gaseous InBr3(NHMe2)⁻, doublet, anion of: tribromo(dimethylamine)indium
functional: ωB97X-D3(BJ)
Hirshfeld partial charge on indium: 0.25 e
lowest Hirshfeld partial charge on any Br atom: -0.43 e
maximum Hirshfeld partial charge among the Br atoms: -0.41 e
Hirshfeld charge on the dimethylamine ligand: 0.03 e
Hirshfeld spin density on In: 0.54
min. Hirshfeld spin on one Br atom: 0.12

amorphous SiO2 with 4.1 OH per nm², SiH2I2 adsorbed, 1.45 nm² cell
functional: transition-state theory on optB88-vdW//r²SCAN+rVV10
remark: not checked against measurements; one patch of a glass that a learned potential made; the slab has a lower form
activation energy of non-dissociative desorption at 250 °C (Arrhenius): 0.78 eV
log10 k_des (k_des in s⁻¹) for desorption of the intact molecule at 150 °C: 7.3
log10 k_des (k_des in s⁻¹) for desorption of the intact molecule at 250 °C: 9.1
log10 k_des (k_des in s⁻¹) for desorption of the intact molecule at 350 °C: 10.3
log10 k_des (k_des in s⁻¹) for desorption of the intact molecule at 450 °C: 11.2

monoclinic hafnium(IV) oxide, Se_O, 4-coordinate O site, mean O–Hf bond length 2.20 Å, spin-only moments 1 μB (charge +5) and 0 μB (charge +4)
functional: DD-r²SCAN
remark: it has rearranged away from the named sites; one charge is never the lowest (negative U); an unsure charge correction; the host also self-traps holes; such barriers missed their lab check, and real ones can be far lower
classical activation energy for hole capture at charge +4, from the CC diagram: 0.06 eV
Marcus barrier for hole capture in charge state +4: 0.07 eV

HfZrO4 (Pc), Al on Hf's site next to F on O's site, polar orthorhombic phase, Hf and Zr in alternate (001) planes, charge 0, on the O site with 2 Hf at 2.04 to 2.13 Å and 1 Zr at 2.17 Å, atom: Hf with 6 O at 2.01 to 2.25 Å and 1 F at 2.39 Å, 2.4 Å from the defect
functional: DFT (r2SCAN)
ground-state Bader charge of Hf: 2.65 e
Δq_Bader(Hf) relative to the pristine bulk: -0.01 e